{"compound": "NbMo3As6", "space_group": "Cm", "system": "neutral Mo vacancy (next to 6 As, 3 Mo and 2 Nb), 30-atom cell, from the pure elements", "method": "PET-OMat-S (machine-learned potential)", "energy of formation [eV]": 2.3}
{"compound": "monoclinic Y3Ge2Si2 (001)", "space_group": "C2/m, no. 12", "system": "20.0-Å-thick slab", "method": "DFT-PBEsol", "specific surface energy [J m⁻²]": 1.1}